Simulation summary

1. Ru(0001) slab with an ordered (2×2) overlayer of O adatoms in threefold hcp positions (¼ monolayer), surface Ru atom (bonded to O and 9 Ru, and to 2 Si of the adsorbate; 1.2 Å below the adsorbate-free surface's top heavy atom) beside reacted Si2H6 (split into 2 × SiH2 (on O and Ru) and 2 × H (on Ru)), adsorption density 0.99 nm⁻²: r2SCAN on r2SCAN+rVV10 geometries (remark: other products may be lower) ground-state Bader charge of Ru 0.10 e, final-state Bader charge of Ru, including the core-hole charge -0.20 e